Computed values

[HSE06] N vacancy near the interface of pseudomorphic Al0.5Ga0.5N on GaN(0001), 1.0 Å into the Al0.5Ga0.5N from interface 1, the Ga face, (0001), of GaN against Al0.5Ga0.5N, at a site bonded to 1 Al + 3 Ga (remark: one site in one model): net spin magnetic moment in charge state +1 = 0.00 μ_B, d(Ga–Ga), shortest across the vacancy in the +1 charge state = 3.16 Å
[PBE0-D3(BJ)//ωB97X-D3(BJ)] gas-phase ion-pair formation e⁻ + Nb(NtBu)Br2 → Nb(NtBu)Br⁺ + Br⁻ + e⁻ (remark: not checked against measurements): E_th (thermochemical, 0 K) = 7.76 eV
[r2SCAN] amorphous In-Zn oxide (In:Zn = 1:1), O atom (bonded to 2 In and 1 Zn at 1.98 to 2.09 Å), defect-free, quenched sample 2 (remark: such values missed their lab check; a learned potential made the glass): ¹⁷O C_Q = 5.28 MHz, asymmetry parameter of the nuclear quadrupole interaction = 0.51
[PBE0-D3(BJ)] gas-phase reaction Sn(Me-amd)2 + H2O → Sn(OH)(Me-amd) + HMe-amd, Me-amd: N,N'-dimethylacetamidinato: transition-state imaginary wavenumber (magnitude) = 465 1/cm, internuclear distance of the partially broken O-H bond in the activated complex = 1.140 Å, internuclear distance of the partially broken Sn-N bond in the activated complex = 3.184 Å, R_TS(N-H) for bond formation = 1.348 Å, R_TS(Sn-O) for bond formation = 2.362 Å
[harmonic transition-state theory on rev-vdW-DF2] surface reaction SiCl3_ads → SiCl2_ads + Cl_ads on C54-type TiSi2(131) terminated by both Si and Ti atoms (axis convention a < b < c) (remark: this method missed its lab check on barriers): log10 of the forward rate coefficient in s⁻¹ at 200 °C = 12.2, log10 of the forward rate coefficient in s⁻¹ at 300 °C = 12.3, log10 of the forward rate coefficient in s⁻¹ at 400 °C = 12.4, log10 of the reverse rate constant in s⁻¹ at 300 °C, per site at unit coverages = 1.9
[optB88-vdW//r2SCAN+rVV10] bare TiN(100), reaction [C4H12NSi]* + Hf(NMe2)4 → NMe2* + [C4H12NSi]Hf(NMe2)3* (Hf(NMe2)4 = tetrakis(dimethylamido)hafnium) at a full inhibitor layer of bis(dimethylamino)dimethylsilane (bound by SiMe2(NMe2)2 → SiC4H12N* + C2H6N*; 1.1 per nm²), less one molecule per cell,, 1.78 nm² cell (remark: not checked against measurements; from a constrained structure, not a true saddle; its electronic state is in doubt): energy of the transition state with respect to the separated reactants = 2.08 eV, activation energy from the adsorbed state = 4.97 eV
[LDA] polar o-Hf0.5Zr0.5O2 with 6.25% of the cations replaced by Ge, stress-free, one quasi-random Hf15Zr15Ge2O64 cell, uniform polarization reversal with the polar and spacer layers swapping roles (remark: not checked against measurements): energy difference between the reversed and initial states at fixed dopant positions = 0.0 meV per formula unit, ½ΔP on switching, c-axis component = 48.6 μC/cm²
[HSE06-D3//r2SCAN+rVV10] atomic N adsorbed on fluorinated rutile SnO2(110), with 4.7 terminal F and 4.7 bridging F per nm², coverage 0.78 per nm², reacted: NF (with F from the surface, on Sn) (remark: not checked against measurements; depends on the slab's thickness; other products may be lower): reactive chemisorption energy, gas-phase reference (negative = exothermic) = -0.46 eV
[HSE06 on r2SCAN+rVV10 geometries] polar o-phase of HfO2 (Pca2₁), clamped to the polar phase's (111) plane at -1% biaxial strain, in its own lowest orientation (remark: not checked against measurements): highest occupied energy level vs. that of the ferroelectric Pca2_1 film, aligned on the anions = 0.00 eV, E_CBM − E_CBM(polar Pca21 film), aligned at the anions = 0.00 eV
[ωB97M-V//ωB97X-D3(BJ)] gaseous RhOF2, name: difluorooxorhodium: electronic energy difference E(quartet) − E(doublet) = 0.54 eV
[rev-vdW-DF2 with HSE06 band edges] YAl3N4 (Cm), substitutional H on the N site, an ordered alloy, on the 2a site with 2 Al + 2 Y neighbours at a mean 1.99 Å, with the pure elements as reservoirs (remark: not checked against measurements): defect formation energy with E_F halfway between the VBM and CBM = 1.93 eV, favored charge state for the Fermi level at the gap center = 2 e
[r2SCAN ΔSCF on HSE06 geometries] a-SiO2-coated a-InGaZnO4, O atom (bonded to 1 H at 0.99 Å and 2 In at 2.03 to 2.08 Å; bonded to the added H; 1.2 Å into the amorphous InGaZnO4 from the interface) at an O vacancy with added H (charge +3; 1.8 Å into the amorphous InGaZnO4 from the interface) in a stack (remark: atoms' shifts narrowly missed their lab check; one small model of the interface; includes a wider rearrangement of the stack; atoms move off their sites; the passivant doesn't stay bonded at the defect): ΔBE(O 1s) vs. the interior mean of defect-free amorphous InGaZnO4 = 2.76 eV